Computed values

Compound & System & Functional & Remark & Isotropic ⁴⁵Sc hyperfine coupling a [MHz] & Axial ⁴⁵Sc hyperfine coupling b (A∥ = a + 2b) [MHz] \\
\hline
wurtzite gallium(III) nitride & Sc–Li defect pair (Sc_Ga–Li_Ga), charge 0, spin 1, about Cs symmetry, nucleus: Sc with 4 N at 2.02 to 2.11 Å, part of the defect, 4.61 Å from the atom with the most spin & DD-PBE0 on HSE06 geometries & transition-metal guests' couplings missed their lab check & 1.91 & 1.63 \\